DFT results

Compound & Symmetry & Case & Theory & Remark & Result \\
\hline
3C-SiC & F-43m & P on Si's site next to a vacancy of C, 3C polytype, charge 0, spin 1/2, about Cs symmetry & hybrid DFT (HSE06) & - & combined contribution of all carbon atoms to the net spin magnetisation 0.28 electrons; combined contribution of all phosphorus atoms to the net spin magnetisation 0.02 electrons; combined contribution of all silicon atoms to the net spin magnetisation 0.70 electrons \\
diamond (carbon) & - & complex of a N substitutional and a N substitutional, S = 1/2 center, net charge +1, point symmetry ~D3d & hybrid DFT (HSE06) & - & combined contribution of all carbon atoms to the net spin magnetisation 0.14 electrons; combined contribution of all nitrogen atoms to the net spin magnetisation 0.86 electrons \\
beta-gallium oxide & C2/m, no. 12 & complex of C replacing O and an interstitial Li atom, net charge 0, electron spin 1/2, host O site with 4 bonds to Ga averaging 2.01 Å, symmetry close to C1 & DD-PBE0 on HSE06 geometries & this charge is never the stable one & combined contribution of all carbon atoms to the net spin magnetisation 0.68 electrons; combined contribution of all gallium atoms to the net spin magnetisation 0.11 electrons; combined contribution of all lithium atoms to the net spin magnetisation 0.00 electrons; combined contribution of all oxygen atoms to the net spin magnetisation 0.21 electrons \\
germanium & - & complex of a C substitutional and an interstitial H atom, expt. lattice, charge state 0, total spin 1/2, point group ≈ C3v & hybrid DFT (HSE06) & - & combined contribution of all carbon atoms to the net spin magnetisation 0.07 electrons; combined contribution of all germanium atoms to the net spin magnetisation 0.80 electrons; combined contribution of all hydrogen atoms to the net spin magnetisation 0.14 electrons \\
m-hafnium oxide & - & complex of C replacing O and Sc replacing Hf, charge state +1, S = 1, O site with 3 Hf neighbors at 2.08 Å on average, approximate C1 symmetry & PBEsol on HSE06 geometries & the ground state is unsure & combined contribution of all carbon atoms to the net spin magnetisation 1.11 electrons; combined contribution of all hafnium atoms to the net spin magnetisation 0.20 electrons; combined contribution of all oxygen atoms to the net spin magnetisation 0.58 electrons; combined contribution of all scandium atoms to the net spin magnetisation 0.11 electrons \\
HZO & Pc, no. 7 & complex of C replacing O and Sc replacing Hf, polar orthorhombic polymorph, (001) planes occupied alternately by hafnium and zirconium, net charge +2, electron spin 1/2, at the oxygen position averaging 2.11 Å from 1 Hf and 2 Zr, symmetry close to C1 & PBEsol on HSE06 geometries & - & combined contribution of all carbon atoms to the net spin magnetisation 0.48 electrons; combined contribution of all hafnium atoms to the net spin magnetisation 0.01 electrons; combined contribution of all oxygen atoms to the net spin magnetisation 0.29 electrons; combined contribution of all scandium atoms to the net spin magnetisation 0.09 electrons; combined contribution of all zirconium atoms to the net spin magnetisation 0.14 electrons \\